First-principles data

With PBE+rVV10L, we obtain for a neutral Ta vacancy (site 2 of 2) in Ta3NbSe8 (space group P-6m2) (36-atom cell) a near-Fermi-level density of states (DOS, window half-width ≈ 0.4 eV) of 0.551 states/eV per atom.
With PBE, we obtain for a neutral vacant Al site in Nb2AlC MAX phase (32-site supercell) a near-Fermi-level density of states (DOS, window half-width ≈ 0.4 eV) of 0.471 states/eV per atom.